{"formula": "CrIr", "sg": "P4/mmm", "xc": "DFT-PBE", "volume per atom [Å³/atom]": 13.9}